Simulation summary

| compound | symmetry | system | theory | remark | result | observed |
|---|---|---|---|---|---|---|
| diamond-cubic Ge | Fd-3m | Cu on Ge's site, net spin 1 μB at charge 0 and 2 μB at charge -1 | DD-r2SCAN | the spin is unsure; depends on the cell's size | acceptor level (0/−) above E_v 0.15 eV; acceptor level (0/−) below E_c 0.55 eV | Ge (Fd-3m): defect level above the valence band = 0.32 eV (for Cu, acceptor), defect level below the conduction band = 0.26 eV (for Cu, acceptor) |
| wurtzite GaN with Sc on 25% of the cation sites, with the dopants filling adjacent basal planes in turn | - | stress-free, Ga36Sc12N48 cell, single domain | DFT-HSE06 | not checked against measurements | elastic stiffness C11 316 GPa; elastic stiffness C12 121 GPa; elastic stiffness C13 107 GPa; elastic stiffness C33 322 GPa; elastic stiffness C44 60 GPa | - |